Compound, Space group, Case, Theory, Remark, Result
MgScNi, I4mm, -, optPBE-vdW, -, density of states N(E) averaged over approximately EF ± 0.2 eV 0.620 states/eV per atom; ⟨vF⟩ 4.271 10⁵ m/s; Voigt–Reuss–Hill shear modulus 32.44 GPa; VRH-averaged elastic modulus E 82.99 GPa; stiffness matrix element C11 112.4 GPa; stiffness matrix element C12 40.08 GPa
trichromium silicide, Fm-3m, "uniaxial ε_[001] = +1.6%, ε⊥ = 0", DFT (PBEsol), -, density of states N(E) averaged over approximately EF ± 0.2 eV 0.851 states/eV per atom; ⟨vF⟩ 2.864 10⁵ m/s; spin polarization near EF -3.40 %; largest local magnetic moment (spin contribution) 0.727 μB; E(ε) − E(0) 2.637 meV/atom; uniaxial stress (tension positive) 4.792 GPa
WTa, Fd-3m, with the lattice vectors of WMo, DFT (r2SCAN), -, density of states N(E) averaged over approximately EF ± 0.2 eV 0.637 states/eV per atom; intraband plasma frequency ωp (isotropic average) 8.450 eV; ρ × λ (directional average) 6.146 10⁻¹⁶ Ω m²
Hf2GaSb3, P-4m2, -, hybrid DFT (HSE06), -, density of states N(E) averaged over approximately EF ± 0.2 eV 0.292 states/eV per atom
Hf2Nb2Al3, P6/mmm, with the lattice vectors of Hf2Zr2Al3, BLYP, -, density of states N(E) averaged over approximately EF ± 0.2 eV 0.875 states/eV per atom
Mg6ZnSi, Pm-3, -, DFT (r2SCAN), doubtful, density of states N(E) averaged over approximately EF ± 0.2 eV 0.286 states/eV per atom
InB4Sb5, Imm2, -, hybrid DFT (HSE06), -, density of states N(E) averaged over approximately EF ± 0.2 eV 0.039 states/eV per atom
Co3Si, P63/mmc, "biaxially strained by +3% in the (10-10) plane, cell otherwise fixed", rSCAN, -, density of states N(E) averaged over approximately EF ± 0.2 eV 1.012 states/eV per atom
Nb3Ru, P4/mmm, -, DFT (PBEsol), -, density of states N(E) averaged over approximately EF ± 0.2 eV 0.547 states/eV per atom; ⟨vF⟩ 5.546 10⁵ m/s; intraband plasma frequency ωp (isotropic average) 6.079 eV; in-plane Drude plasma frequency 6.220 eV; c-axis Drude plasma frequency 5.788 eV; ρ × λ (directional average) 9.398 10⁻¹⁶ Ω m²
MgCdPt2In2, P-4m2, -, HSEsol, -, density of states N(E) averaged over approximately EF ± 0.2 eV 0.396 states/eV per atom
YCuIn, P63/mmc, -, DFT (r2SCAN), -, density of states N(E) averaged over approximately EF ± 0.2 eV 0.523 states/eV per atom; Voigt–Reuss–Hill shear modulus 44.03 GPa; VRH-averaged elastic modulus E 111.0 GPa; stiffness matrix element C11 155.0 GPa; stiffness matrix element C12 64.59 GPa; stiffness matrix element C13 47.42 GPa
L12 ZrPt3, -, -, hybrid DFT (HSE06), -, density of states N(E) averaged over approximately EF ± 0.2 eV 0.103 states/eV per atom
Cu3Au-type Pt3Ni, -, "+6.75% shear, axes [110] and [001]", optB88-vdW, -, density of states N(E) averaged over approximately EF ± 0.2 eV 1.632 states/eV per atom; ⟨vF⟩ 2.794 10⁵ m/s; spin polarization near EF -41.20 %; largest local magnetic moment (spin contribution) 0.689 μB; shearing stress (τ) 6.453 GPa
Hf2VSi2Ge, Cmmm, -, DFT (r2SCAN), -, density of states N(E) averaged over approximately EF ± 0.2 eV 0.587 states/eV per atom
GaAl2PN2, P3m1, -, DFT (LDA), -, density of states N(E) averaged over approximately EF ± 0.2 eV 0.102 states/eV per atom
YGa, Cmcm, -, DFT (LDA), -, density of states N(E) averaged over approximately EF ± 0.2 eV 0.883 states/eV per atom; ⟨vF⟩ 2.878 10⁵ m/s
Pb2Fe2OS2F2, I4/mmm, -, BEEF-vdW, -, density of states N(E) averaged over approximately EF ± 0.2 eV 0.328 states/eV per atom; spin polarization near EF -68.31 %; largest local magnetic moment (spin contribution) 3.440 μB
Ti3NbC2N2, P4mm, -, optB86b-vdW, -, density of states N(E) averaged over approximately EF ± 0.2 eV 0.393 states/eV per atom
RuCo2Ag, P3m1, pressurized to 6 GPa, PBEsol+SOC, -, density of states N(E) averaged over approximately EF ± 0.2 eV 0.950 states/eV per atom; largest local magnetic moment (spin contribution) 1.675 μB; maximum absolute local orbital moment 0.096 μB
BaCaIrAgN, Imma, "biaxially strained by +1% in the (001) plane, cell otherwise fixed", BEEF-vdW, -, density of states N(E) averaged over approximately EF ± 0.2 eV 0.448 states/eV per atom; E(ε) − E(0) 2.859 meV/atom; half-trace of the in-plane stress tensor (compression negative) 1.981 GPa
TiCu2Ir, Fm-3m, -, DFT (PBEsol), -, density of states N(E) averaged over approximately EF ± 0.2 eV 1.415 states/eV per atom; ⟨vF⟩ 2.177 10⁵ m/s; intraband plasma frequency ωp (isotropic average) 4.670 eV; ρ × λ (directional average) 6.690 10⁻¹⁶ Ω m²
BeAg2SnTe4, I-42m, "+2.25% shear, axes [100] and [001]", DFT (LDA), -, density of states N(E) averaged over approximately EF ± 0.2 eV 0.204 states/eV per atom
vanadium ditelluride, P-3m1, "+2.4% shear, axes [1-100] and [0001]", HSE06+D3(BJ), -, density of states N(E) averaged over approximately EF ± 0.2 eV 0.386 states/eV per atom; spin polarization near EF 44.63 %; largest local magnetic moment (spin contribution) 1.829 μB; E(ε) − E(0) 1.085 meV/atom; shearing stress (τ) 0.588 GPa
CaCo2O6, P-31m, +2.25% strain applied along the [11-20] axis, DFT (PBEsol), -, density of states N(E) averaged over approximately EF ± 0.2 eV 0.546 states/eV per atom; spin polarization near EF -93.48 %; largest local magnetic moment (spin contribution) 1.121 μB; E(ε) − E(0) 2.843 meV/atom; uniaxial stress (tension positive) 3.733 GPa